Computed values

At the transition-state theory on HSE06-D3(BJ)//r2SCAN+rVV10 (no better than guessing on published processes) level, the initial uptake of bis(2,4-dimethylpentadienyl)ruthenium with no inhibitor on model native CuO_x surface (Cu2O(100), 5.6 bridge-bonded OH per nm²) relative to an amorphous SiO2 surface (4.1 OH per nm²) (precursor gas at 10 Pa) (remark: r2SCAN+rVV10 missed its lab check on sticking probabilities; first steps on ideal surfaces, not a film's selectivity; one patch of a glass that a learned potential made; the slab has a lower form; this approach missed its lab check on selectivity; uptake on SiO2 is rough; uptake on oxidised Cu may be too low) shows a log₁₀(r(oxidised Cu)/r(SiO2)), T = 250 °C of 1.5 and a log₁₀(r(oxidised Cu)/r(SiO2)), T = 350 °C of 1.4.